First-principles data

r2SCAN run on CoTiGe in P-62m finished: total magnetic moment per atom = 0.21 Bohr magnetons per atom
WC run on Ni3Pt4Fe in P-4m2 finished: total magnetic moment per atom = 0.74 Bohr magnetons per atom